Crystal	Case	Method	Remark	Result
β-Si3N4 (0001) surface with NH2 and NH densities of 6.0 and 6.0 nm⁻², respectively	reaction N-InMe2* + NH3 + NH3 → N-InMe(NH2)* + CH4 + NH3 (co-reactant's ligand exchange; following N-H* + InMe3 → N-InMe2* + CH4; the grafted In is bonded to one N and two NH2 of the surface), cell cross-section 1.50 nm² parallel to the surface	HSE06-D3(BJ)//r²SCAN+rVV10	not checked against measurements	co-adsorption energy of both molecules before reaction (negative if bound) -0.80 eV; reaction energy (from the separated reactants to the separated products) -0.49 eV; reaction energy (from the separated reactants to the separated products, at the best site found) -0.63 eV; reaction energy (from the separated reactants to the adsorbed products, before desorption) -1.18 eV; desorption energy of both gaseous products 0.68 eV
(111) surface of silicon with every outermost atom terminated by a single hydrogen atom	etch step (*Si)GeH(OH)2 + HF(g) + H2O(g) → *SiH + GeHF(OH)2(g) + H2O(g) (HF breaking the last Ge-Si back bond, with H2O as the proton's relay), computational cell spanning 1.15 nm² in the surface plane	HSE06-D3(BJ)//r²SCAN+rVV10 with a ωB97M-V cluster correction	not checked against measurements	co-adsorption energy of both molecules before reaction (negative if bound) -1.01 eV; reaction energy (from the separated reactants to the separated products) -0.20 eV; reaction energy (from the separated reactants to the adsorbed products, before desorption) -0.91 eV; desorption energy of both gaseous products 0.71 eV
α-cristobalite SiO2(101) with 4.9 single silanols per nm²	reaction O-InMe2* + H2O + H2O → O-InMe(OH)* + CH4 + H2O (co-reactant's ligand exchange; following O-H* + InMe3 → O-InMe2* + CH4; the grafted In is bonded to one O and one OH of the surface), 1.63 nm² cell	ωB97M-V//r²SCAN+rVV10	not checked against measurements	co-adsorption energy of both molecules before reaction (negative if bound) -1.26 eV; reaction energy (from the separated reactants to the separated products) -0.69 eV; reaction energy (from the separated reactants to the separated products, at the best site found) -0.87 eV; reaction energy (from the separated reactants to the adsorbed products, before desorption) -1.86 eV; desorption energy of both gaseous products 1.17 eV
Si0.5Ge0.5(100)-(2×1), with one H on each dimer atom	etch step (*Ge)2Ge(OH)2 + H2O(g) + H2O(g) → (*Ge)Ge(OH)3 + *GeH + H2O(g) (H2O breaking the Ge-Ge back bond, with a second H2O as the proton's relay; once the site has reacted with 1 H2O), 1.22 nm² cell	r²SCAN+rVV10	not checked against measurements; one random arrangement of the alloy	co-adsorption energy of both molecules before reaction (negative if bound) -1.07 eV; reaction energy (from the separated reactants to the separated products) 0.28 eV; reaction energy (from the separated reactants to the separated products, at the best site found) 0.15 eV; reaction energy (from the separated reactants to the adsorbed products, before desorption) -0.25 eV; desorption energy of the gaseous product 0.54 eV
hydroxylated monoclinic ZrO2(-111), with 4.5 bridging OH per nm²	etch step *Zr + *OH + HF(g) + NH3(g) → *Zr-F + H2O(g) + NH3(g) (HF turning OH into H2O, with NH3 as the proton's relay), 1.33 nm² cell	HSE06-D3(BJ)//r²SCAN+rVV10	not checked against measurements	co-adsorption energy of both molecules before reaction (negative if bound) -1.98 eV; reaction energy (from the separated reactants to the separated products) -0.53 eV; reaction energy (from the separated reactants to the adsorbed products, before desorption) -2.33 eV; desorption energy of both gaseous products 1.80 eV
amorphous HfO2 with 6.7 F/nm²	etch step *HfF4 + *O + HF(g) + H2O(g) → *HfF4-F + *O-H + H2O(g) (HF splitting its H-F bond over HfF4 and O, with H2O as the proton's relay), one Hf at the site coordinated before the step to O at 1.96, 2.03 and 2.03 Å and F at 2.16, 2.18, 2.25 and 2.43 Å, 1.19 nm² simulation cell	ωB97M-V//r²SCAN+rVV10	not checked against measurements; one patch of a glass that a learned potential made; one site of one small amorphous model; the surface is metastable, as it has a lower form	co-adsorption energy of both molecules before reaction (negative if bound) -1.89 eV